DFT results

When an interstitial H atom adjacent to the N vacancy in β-silicon nitride is calculated with HSE (remark: the host may rearrange around v_N–H_i(0)), the E_b (energy released on pairing) for V(N)⁻ + H(i)⁺ → (V(N)-H(i))⁰ is 2.74 eV.